CaSn2O3 (Pnma) | r2SCAN with independent particles and HSE06's gap, where absorption reaches 1 per μm (remark: 0.33 eV above the gap) | photon energy at α = 1 × 10⁴ cm⁻¹: 2.75 eV
Y4O4S3 (Cm) | r2SCAN with independent particles and HSE06's gap, where absorption reaches 1 per μm (remark: by direct transitions alone, 0.10 eV above the indirect gap) | photon energy at α = 1 × 10⁴ cm⁻¹: 3.52 eV
Sb2TeSe2 (R3m) | r2SCAN with independent particles and HSE06's gap, where absorption reaches 1 per μm (remark: by direct transitions alone, 0.02 eV above the indirect gap) | photon energy at α = 1 × 10⁴ cm⁻¹: 0.47 eV
MgHgTe2 (I-42d) | r2SCAN+rVV10 with independent particles and HSE06's gap, where absorption reaches 1 per μm | photon energy at α = 1 × 10⁴ cm⁻¹: 1.67 eV
ZrVO4 (P2/c), gap: HSE06, wavelength: 193, thickness: 500 | r2SCAN with independent particles and HSE06's gap, where absorption reaches 1 per μm (remark: by direct transitions alone, 0.10 eV above the indirect gap) | photon energy at α = 1 × 10⁴ cm⁻¹: 3.02 eV
SrCaYBiO6 (P-1), gap: own, wavelength: 589, thickness: 500 | r2SCAN with independent particles and r2SCAN's gap, where absorption reaches 1 per μm (remark: by direct transitions alone, 0.40 eV above the indirect gap) | photon energy at α = 1 × 10⁴ cm⁻¹: 3.15 eV
Ag2BeSiS4 (I-4), gap: G0W0, wavelength: 248, thickness: 500 | r2SCAN+rVV10 with independent particles and G0W0's gap, where absorption reaches 1 per μm (remark: by direct transitions alone, 0.31 eV above the indirect gap) | photon energy at α = 1 × 10⁴ cm⁻¹: 3.92 eV
orthorhombic perovskite ZnGeO3 | r2SCAN with independent particles and HSE06's gap, where absorption reaches 1 per μm (remark: 0.64 eV above the gap) | photon energy at α = 1 × 10⁴ cm⁻¹: 4.65 eV
Cu2GaAlSe2S2 (C2) | r2SCAN with independent particles and HSE06's gap, where absorption reaches 1 per μm | photon energy at α = 1 × 10⁴ cm⁻¹: 2.27 eV
low-temperature orthorhombic La2CuO4 | r2SCAN+U with independent particles and r2SCAN+U's gap, where absorption reaches 1 per μm (remark: by direct transitions alone, 0.20 eV above the indirect gap) | photon energy at α = 1 × 10⁴ cm⁻¹: 1.89 eV
Li2GeTe3 (Cmc2_1), gap: own, wavelength: 589, thickness: 500 | r2SCAN with independent particles and HSEsol's gap, where absorption reaches 1 per μm (remark: by direct transitions alone, 0.53 eV above the indirect gap) | photon energy at α = 1 × 10⁴ cm⁻¹: 1.98 eV
CdGa4Sb4Se (R3m) | r2SCAN with independent particles and HSE06's gap, where absorption reaches 1 per μm | photon energy at α = 1 × 10⁴ cm⁻¹: 1.18 eV
Na3MoO4 (Pmn2_1) | r2SCAN+U with independent particles and r2SCAN+U's gap, where absorption reaches 1 per μm (remark: by direct transitions alone, 0.22 eV above the indirect gap) | photon energy at α = 1 × 10⁴ cm⁻¹: 1.67 eV
Ba3Mo2O8 (C2) | r2SCAN+U with independent particles and r2SCAN+U's gap, where absorption reaches 1 per μm (remark: by direct transitions alone, 0.12 eV above the indirect gap) | photon energy at α = 1 × 10⁴ cm⁻¹: 1.68 eV
LiCuIn2Te4 (I-4) | r2SCAN with independent particles and HSE06's gap, where absorption reaches 1 per μm | photon energy at α = 1 × 10⁴ cm⁻¹: 1.81 eV
Mg4CdTe5 (P3m1) | r2SCAN with independent particles and G0W0's gap, where absorption reaches 1 per μm | photon energy at α = 1 × 10⁴ cm⁻¹: 3.00 eV
LiGeSbSe3 (P3m1), gap: HSE06, wavelength: 1550, thickness: 500 | r2SCAN+rVV10 with independent particles and HSE06's gap, where absorption reaches 1 per μm | photon energy at α = 1 × 10⁴ cm⁻¹: 1.17 eV
AlGeTe3 (P-31m) | r2SCAN with independent particles and HSE06's gap, where absorption reaches 1 per μm (remark: by direct transitions alone, 0.31 eV above the indirect gap) | photon energy at α = 1 × 10⁴ cm⁻¹: 1.67 eV
Ag3TaTe2Se2 (Cmm2) | r2SCAN+rVV10 with independent particles and HSE06's gap, where absorption reaches 1 per μm (remark: by direct transitions alone, 0.54 eV above the indirect gap) | photon energy at α = 1 × 10⁴ cm⁻¹: 2.51 eV
CaHf(BO3)2 (R-3), gap: HSE06, wavelength: 589, thickness: 500 | r2SCAN with independent particles and HSE06's gap, where absorption reaches 1 per μm | photon energy at α = 1 × 10⁴ cm⁻¹: 7.03 eV
Ba2Bi2O2Te3 (C2/m), gap: HSE06, wavelength: 1550, thickness: 500 | r2SCAN with independent particles and HSE06's gap, where absorption reaches 1 per μm (remark: by direct transitions alone, 0.18 eV above the indirect gap) | photon energy at α = 1 × 10⁴ cm⁻¹: 1.86 eV
InGa2AlO6 (C2/c) | r2SCAN with independent particles and HSE06's gap, where absorption reaches 1 per μm (remark: by direct transitions alone, 0.15 eV above the indirect gap) | photon energy at α = 1 × 10⁴ cm⁻¹: 3.99 eV
ScSbTe3 (R3m) | r2SCAN with independent particles and HSE06's gap, where absorption reaches 1 per μm (remark: by direct transitions alone, 0.35 eV above the indirect gap) | photon energy at α = 1 × 10⁴ cm⁻¹: 0.77 eV
BiCd2O2(AsO4) (Cmc21), gap: own, wavelength: 589, thickness: 500 | r2SCAN with independent particles and r2SCAN's gap, where absorption reaches 1 per μm (remark: by direct transitions alone, 0.24 eV above the indirect gap) | photon energy at α = 1 × 10⁴ cm⁻¹: 3.02 eV